Computed values

baddeleyite-type HfO₂, substitutional Ca on the Hf site adjacent to H in an interstitial position, most favourable atomic arrangement for each defect charge by HSE06 hybrid DFT (remark: the pair may not be bound; not checked against measurements) -> lowest principal elastic dipole moment at charge -3 and E_F = E_v (positive sign: defect expands the lattice) 8.2 eV, intermediate principal component of the defect elastic dipole in charge state -3, Fermi energy at the valence-band maximum, positive for a defect that expands the host 13.3 eV, largest principal value of the elastic dipole tensor in charge state -3 with the Fermi level at the VBM (positive for lattice expansion) 24.4 eV
4H-SiC, C on the Si site adjacent to substitutional S on the C site, most favourable atomic arrangement for each defect charge by HSE06 hybrid DFT (remark: not checked against measurements) -> lowest principal elastic dipole moment at charge 0 (positive sign: defect expands the lattice) -4.4 eV, intermediate eigenvalue of the elastic dipole tensor in charge state 0 (positive for lattice expansion) -3.5 eV, highest principal component of the elastic dipole tensor, P_max (charge state 0, positive for expansion of the host) 13.9 eV